Computed values

Within r²SCAN+rVV10 with HSE06 band edges, NaBr (110) on TlI (010), fit 3 is found to have a valence offset (film less substrate) of -1.57 eV and a conduction offset (film less substrate) of 1.52 eV.